Computed values

compound & symmetry & case & functional & remark & result \\
\hline
wurtzite aluminum nitride & P63mc & Ir-for-Al substitution (Ir_Al), total magnetic moment 2 μB for q = 0 and 3 μB for q = -1 & DD-r2SCAN & such values missed their lab check & PL band width W(0 K) for electron capture by the 0 state 0.47 eV; emission FWHM at 0 K for hole capture in charge state -1 0.44 eV \\
vitreous Zr2Al2O7 & - & reaction Al-O + H2 → Al-H + H-O of one molecule with one Al-O bond, at one 1.81 Å bond picked for a low transition state, with the attacked Al bonded to 5 O, and the leaving O to 1 Al and 2 Zr at angles of 101° and 125° to the bond, at the transition state & r2SCAN+rVV10 & a learned potential made the glass; other bonds change too; the attacked bond doesn't fully break & magnitude of the imaginary frequency with all other glass atoms fixed 917 cm⁻¹; distance between the attacked Al and the leaving O 1.89 Å; interatomic distance from the attacked Al center to the attacking H of the reacting molecule 2.13 Å; attacking hydrogen–transferred hydrogen separation 1.09 Å; distance of the transferred hydrogen atom from the leaving oxygen atom 1.18 Å \\
α-cristobalite SiO2(101) with 4.9 single silanols per nm² & - & band of the Si-O stretch of O bonded to Al and Si (mixed with the Al-O stretch of O bonded to Al and Si; one mode per cell) at the reacting site after the step O-SiMe3* + AlCl3 → O-AlCl2* + SiMe3Cl (earlier: SiMe3(NMe2) binds at O-H and loses NMe2 as HNMe2), 1.6 nm² cell & DFT-PBEsol & not checked against measurements; the product may have lower forms; rough, from few k-points & total in-plane IR intensity per cell (both components added) 330 km/mol \\
vanadium-doped germanium (Fd-3m) with a substitutional dopant concentration of 6.8×10²⁰ cm⁻³ (1.56 at.%) & - & neutral dopants on a regular lattice, r2SCAN cell of the dopant-free crystal, SOC off, L valley used for the CBM & HSE06 on r2SCAN geometries & not checked against measurements & cell volume times rms matrix element of the dopant potential between valence states separated by 0.55 Å⁻¹ and lying 0.38 eV from the band edge 68 eV Å³ \\
wurtzite GaN & P63mc & B on Ga's site next to Mn on Ga's site, charge +2, Cs symmetry & PBEsol at r2SCAN's lattice & - & average B–N bond length over 3 bonds to the defect B 1.534 Å \\
clean InN(11-20) & - & reaction Ga(C2H5)3(g) → Ga(C2H5)2* + C2H5* (dissociative adsorption; Ga(C2H5)2 goes to the N atom and C2H5 to the In atom) at two bonded surface atoms (bare In and bare N), 1.40 nm² cell & RPBE//r2SCAN+rVV10 & r2SCAN+rVV10 missed its lab check on barriers & surface reaction barrier from the adsorbed reactant, E_act 0.15 eV; transition-state energy relative to the separated reactants -0.19 eV; barrier for the reverse reaction 0.38 eV \\
splitting of surface-bound SiH4 into adsorbed SiH3 and one hydrogen adatom on the silicon-terminated (10-12) face of NbSi2 precovered with 5.2 iodine atoms per square nanometer & - & slab cell with a surface area of 1.53 nm² & harmonic transition-state theory on optB88-vdW//rev-vdW-DF2 & the same calculation in rev-vdW-DF2 missed its lab check on clean surfaces' barriers; the layer rearranges into a higher form than its reference, and a lower one may exist; the surface itself rearranges & log10(k_1/s⁻¹), forward step, T = 200 °C 10.3; log10(k_1/s⁻¹), forward step, T = 300 °C 10.8; log10(k_1/s⁻¹), forward step, T = 400 °C 11.2 \\
α-alumina & R-3c & Mn-for-Al substitution (Mn_Al), charge +1, spin 3/2, about C3 symmetry, nucleus: O with 3 Al at 1.88 to 2.02 Å and 1 Mn at 1.92 Å, 1.92 Å from the atom with the most spin, mean of 3 alike & PBEsol on HSE06 geometries & - & isotropic part of the ¹⁷O hyperfine tensor -0.24 MHz; ¹⁷O anisotropic hfi parameter (A∥ − a)/2 2.12 MHz; local spin population from Voronoi analysis 0.011 electrons \\
gaseous SnMe3(SiMe3) & - & name: trimethyl(trimethylsilyl)tin & binary-encounter-Bethe (BEB) theory on G0W0 levels//ωB97X-D3(BJ) & not checked against measurements & total electron-impact ionization cross section at 70 eV 27.9 Å²; total electron-impact ionization cross section at 100 eV 26.4 Å²; total electron-impact ionization cross section at 200 eV 20.1 Å²; total electron-impact ionization cross section at 500 eV 11.4 Å²; total electron-impact ionization cross section at 1000 eV 6.83 Å² \\
iridium interstitial in amorphous SnO2 & - & charge state -1, averaged over cells & DFT-r2SCAN & a learned potential made the glass; a saddle is unconfirmed & Bader charge of Ir at the transition state of migration 0.64 e; net spin moment at the migration saddle point 0.0 μ_B; nearest-neighbor distance of Ir at the transition state of migration 2.05 Å; strain energy of the glass at the transition state of migration 5.45 eV \\
trimolybdenum silicide (Mo3Si) & Pm-3n & Rh_i migration & RPBE on r2SCAN geometries & not checked against measurements & migration barrier in all three dimensions 0.90 eV; formation energy of the highest transition state for Rh migration, referenced to bulk Rh 6.45 eV \\
C2H2* → CHC* + H* step on the (101) face of Al/Cu-terminated θ-CuAl2 & - & - & r2SCAN+rVV10//rev-vdW-DF2 & not checked against measurements & surface reaction energy ΔE, each adsorbate in its own cell 0.56 eV \\
fivefold-coordinated site on GaF3(01-12) & - & reaction Ga(dmae)2* + F* + Hdmae(g) → Ga(dmae)3* + HF(g) (dmae = 2-dimethylaminoethoxide) at a top Ga atom (originally bonded to 5 F), 2.01 nm² slab cell & r2SCAN+rVV10 & not checked against measurements; a state may be metastable & energy change on ligand uptake -0.05 eV \\
aniline adsorbed on Ge(110), with one H on each top Ge atom & - & coverage 0.74 × 10¹⁴ cm⁻², molecular state & r2SCAN+rVV10 & - & nearest nonbonded approach of adsorbate C to surface H 2.65 Å \\
elementary step CH3CH2OH* → CH2CH2OH* + H* on Cl-covered Ir(111) with 7.8 preadsorbed Cl atoms per nm² & - & slab cell with a surface area of 1.03 nm² & rev-vdW-DF2 & this method missed its lab check on clean surfaces' barriers; the layer rearranges into a higher form than its reference, and a lower one may exist; the barrier may be too high, as the path starts above the reactants' lowest state; the search may have missed a lower arrangement of the layer & activation energy from the adsorbed reactant 1.34 eV; E_a,rev (from separately adsorbed products) 0.45 eV \\
gaseous NbCl5(NHMe2) & - & name: pentachloro(dimethylamine)niobium & ωB97M-V without VV10//ωB97X-D3(BJ) & not checked against measurements & isotropic static electronic polarizability 23.2 Å3 \\